1. Li5Ni3N3 (P-62m), r2SCAN structure: PBEsol + Boltzmann transport with a constant relaxation time (remark: the same calculation in r2SCAN missed its lab check on Hall coefficients for a constant mean free path; a component's sign depends on the scattering that is assumed; so anisotropic that a polycrystal's value can lie far from the mean; numerically unsure, as it hardly conducts in one direction) ordinary Hall coefficient for B ∥ a and ω<sub>cτ</sub> ≪ 1 at 295 K (R<sub>H</sub> < 0 for electrons) -0.584 ×10⁻¹⁰ m³/C, initial slope dρ_H/dB of the ordinary Hall resistivity at 295 K for B ∥ c (negative if electron-like) -20.3 ×10⁻¹⁰ m³/C, direction-averaged initial slope dρ_H/dB of the ordinary Hall resistivity at 295 K (negative if electron-like) -7.14 ×10⁻¹⁰ m³/C
2. LaNi2Si2 (I4/mmm), r2SCAN structure: PBEsol + Boltzmann transport with a constant mean free path (remark: the same calculation in r2SCAN missed its lab check) ordinary Hall coefficient for B ∥ a and ω<sub>cτ</sub> ≪ 1 at 295 K (R<sub>H</sub> < 0 for electrons) 1.58 ×10⁻¹⁰ m³/C, initial slope dρ_H/dB of the ordinary Hall resistivity at 295 K for B ∥ c (negative if electron-like) -1.28 ×10⁻¹⁰ m³/C, direction-averaged initial slope dρ_H/dB of the ordinary Hall resistivity at 295 K (negative if electron-like) 0.626 ×10⁻¹⁰ m³/C
3. orthorhombic Pb<sub>5</sub>Rh<sub>4</sub> (Fmmm), r2SCAN structure, axes a < b < c: LAK + Boltzmann transport with a constant relaxation time (remark: the same calculation in r2SCAN missed its lab check on Hall coefficients for a constant mean free path; a component's sign depends on the scattering that is assumed) ordinary Hall coefficient for B ∥ a and ω<sub>cτ</sub> ≪ 1 at 295 K (R<sub>H</sub> < 0 for electrons) -0.046 ×10⁻¹⁰ m³/C, ordinary Hall effect (OHE) coefficient in a weak b-axis magnetic field at 295 K (negative for electrons) 1.70 ×10⁻¹⁰ m³/C, initial slope dρ_H/dB of the ordinary Hall resistivity at 295 K for B ∥ c (negative if electron-like) 2.61 ×10⁻¹⁰ m³/C, direction-averaged initial slope dρ_H/dB of the ordinary Hall resistivity at 295 K (negative if electron-like) 1.42 ×10⁻¹⁰ m³/C
4. orthorhombic AlPdCa (Pbcm), r2SCAN structure, axes c < a < b: PBEsol + Boltzmann transport with a constant relaxation time (remark: the same calculation in r2SCAN missed its lab check on Hall coefficients for a constant mean free path; so anisotropic that a polycrystal's value can lie far from the mean) ordinary Hall coefficient for B ∥ a and ω<sub>cτ</sub> ≪ 1 at 295 K (R<sub>H</sub> < 0 for electrons) -0.081 ×10⁻¹⁰ m³/C, ordinary Hall effect (OHE) coefficient in a weak b-axis magnetic field at 295 K (negative for electrons) -6.65 ×10⁻¹⁰ m³/C, initial slope dρ_H/dB of the ordinary Hall resistivity at 295 K for B ∥ c (negative if electron-like) -6.82 ×10⁻¹⁰ m³/C, direction-averaged initial slope dρ_H/dB of the ordinary Hall resistivity at 295 K (negative if electron-like) -4.52 ×10⁻¹⁰ m³/C